Simulation summary

NiCo3O8 (space group R-3m)
functional: r2SCAN+U+rVV10
mean Bader basin volume V$_{Bader}$ of Ni: 6.7 Å^3
mean Bader basin volume V$_{Bader}$ of Co: 6.7 Å^3
mean Bader basin volume V$_{Bader}$ of O: 11.5 Å^3

ilmenite-type SnZnO$_{3}$
functional: DFT-r2SCAN
occupation n_3d per Zn atom: 10
occupied Zn 3d band centre relative to the VBM: -3.94 eV
occupation n_5s per Sn atom: 0.7
occupied Sn 5s band centre relative to the VBM: -6.21 eV
occupation n_5p per Sn atom: 0.9
occupied Sn 5p band centre relative to the VBM: -3.68 eV